Calculated properties

manganese atom replacing tungsten next to a missing selenium atom in a free-standing 2H-WSe2 monolayer
functional: HSE06
remark: a hybrid suits the metal reservoir poorly; not checked against measurements
formation energy when neutral (from α-Mn, bcc W and solid Se): 3.89 eV

Ni(cyclo[CCHCHCHCH])Cp adsorbed on Ni-terminated δ-Ni2Si(100) (axes b < a < c)
functional: rev-vdW-DF2
q_Bader(ads): -0.76 e
work-function difference between the surface with and without the adsorbate, one adsorbate per 1.57 nm²: -0.72 eV
highest unscaled harmonic adsorbate frequency ω_max: 3106 1/cm